[r2SCAN] AcCoC2 (P41): shear modulus = 70 GPa, Young's modulus = 179 GPa
[r2SCAN+U] BeTi3B6O16 (R3m): shear modulus = 135 GPa, Young's modulus = 334 GPa
[PBEsol] monoclinic Li₃NiIr₅Zn (Cm, monoclinic): shear modulus = 80 GPa, Young's modulus = 210 GPa
[r2SCAN] rhombohedral ZnAl₄ (R3̄m, rhombohedral): shear modulus = 37 GPa, Young's modulus = 97 GPa
[r2SCAN] orthorhombic VF₂ (vanadium difluoride) (Pbca, orthorhombic): shear modulus = 36 GPa, Young's modulus = 97 GPa
[r2SCAN] orthorhombic CrCl₂ (chromium dichloride) (Pnnm, orthorhombic): shear modulus = 13 GPa, Young's modulus = 31 GPa
[r2SCAN] Ca5Al6O14 (Cmc21): shear modulus = 50 GPa, Young's modulus = 130 GPa
[r2SCAN] trigonal Mg₁₉Zn₈N₁₈ (P31m, trigonal): shear modulus = 75 GPa, Young's modulus = 189 GPa
[r2SCAN] Sc3B4S (R-3m): shear modulus = 146 GPa, Young's modulus = 338 GPa
[r2SCAN] LaY2Mg (R-3m): shear modulus = 22 GPa, Young's modulus = 55 GPa
[r2SCAN] tetragonal Zr₂SiS₂ (P4/nmm, tetragonal): shear modulus = 63 GPa, Young's modulus = 157 GPa
[r2SCAN] cubic ordered Ga₀.₅Al₁.₅O₃ (Ia3̄, cubic): shear modulus = 127 GPa, Young's modulus = 323 GPa
[r2SCAN] tetragonal CaHfNi₂BiSb (P4̄m2, tetragonal): shear modulus = 60 GPa, Young's modulus = 148 GPa
[r2SCAN] Pa4Ru7As6 (Im-3m): shear modulus = 88 GPa, Young's modulus = 229 GPa
[r2SCAN+rVV10] hexagonal ordered MoTe₁.₅Se₀.₅ (P6₃/mmc, hexagonal): shear modulus = 29 GPa, Young's modulus = 71 GPa
[r2SCAN] Be3Sn2P4Se (P1): shear modulus = 53 GPa, Young's modulus = 130 GPa